{"formula": "a-InGaZnO (In:Ga:Zn = 3:1:2)", "case": "O atom (of a hydroxyl; neighbours Zn at 1.94 Å (which has 4 O), In at 2.23 Å (6 O), Ga at 2.33 Å (5 O); H at 0.980 Å; 0.98 Å from the defect) at interstitial H (charge -1; as a hydroxyl; nearest metals Zn at 2.5 Å, Ga at 2.9 Å, In at 2.9 Å, Ga at 2.9 Å and In at 3.0 Å)", "xc": "HSE06 on r2SCAN geometries", "remark": "such values missed their lab check; a learned potential made the glass; it may ionize in a larger cell; metals trap two of the electrons, and in HSE06 such forms are almost never as stable as charge +1", "C_Q(¹⁷O) [MHz]": -5.44, "quadrupolar asymmetry parameter η_Q": 0.55}
{"formula": "alpha-quartz SiO2", "case": "Mg replacing Si adjacent to an O-site vacancy, defect charge -1, electron spin 1/2, point symmetry ~C1", "xc": "PBEsol on HSE06 geometries", "total net spin on magnesium atoms [electrons]": 0.09, "total net spin on oxygen atoms [electrons]": 0.27, "total net spin on silicon atoms [electrons]": 0.64}